First-principles data

crystal, space group, functional, remark, result
SrBi2Nb2O9, Cmc21, DFT-r2SCAN, -, second-order elastic constant C44 41.6 GPa; second-order elastic constant C55 60.1 GPa; second-order elastic constant C66 57.8 GPa
Sc₃YSe₆, P2₁/m, DFT-r2SCAN, -, second-order elastic constant C46 1.4 GPa
Mg2Ir5ZnSi2, P4/mbm, DFT-r2SCAN, -, second-order elastic constant C11 288 GPa; second-order elastic constant C12 134 GPa; second-order elastic constant C13 186 GPa; second-order elastic constant C33 236 GPa; second-order elastic constant C44 106 GPa; second-order elastic constant C66 104 GPa
V₄MgCu₃O₁₄, P1, DFT-r2SCAN, -, second-order elastic constant C24 -14.3 GPa; second-order elastic constant C25 2.5 GPa; second-order elastic constant C26 -19.9 GPa; second-order elastic constant C34 -27.3 GPa; second-order elastic constant C35 -24.1 GPa; second-order elastic constant C36 -17.8 GPa
Be₂NaRb₃F₈, P3̄m1, DFT-r2SCAN, -, second-order elastic constant C11 70.5 GPa; second-order elastic constant C12 24.5 GPa; second-order elastic constant C13 16.7 GPa; second-order elastic constant C33 78.2 GPa; second-order elastic constant C44 15.3 GPa; second-order elastic constant C14 -4.4 GPa
AuAsF₆, C2/c, DFT-r2SCAN, elastically unstable, second-order elastic constant C11 24.4 GPa; second-order elastic constant C12 8.8 GPa; second-order elastic constant C13 14.1 GPa; second-order elastic constant C22 17.4 GPa; second-order elastic constant C23 9.0 GPa; second-order elastic constant C33 24.3 GPa
Zn₄ZrSr, P6/mmm, DFT-r2SCAN, -, second-order elastic constant C11 158 GPa; second-order elastic constant C12 41.4 GPa; second-order elastic constant C13 23.7 GPa; second-order elastic constant C33 107 GPa; second-order elastic constant C44 25.9 GPa
NbHf₅C₅, C2/m, DFT-r2SCAN, -, second-order elastic constant C11 453 GPa; second-order elastic constant C12 104 GPa; second-order elastic constant C13 125 GPa; second-order elastic constant C22 484 GPa; second-order elastic constant C23 104 GPa; second-order elastic constant C33 442 GPa
MnCr₄, C2/m, DFT-r2SCAN, -, second-order elastic constant C46 13.1 GPa
Sc5PSe5, C2/m, DFT-r2SCAN, -, second-order elastic constant C11 148 GPa; second-order elastic constant C12 30.3 GPa; second-order elastic constant C13 42.4 GPa; second-order elastic constant C22 188 GPa; second-order elastic constant C23 29.6 GPa; second-order elastic constant C33 152 GPa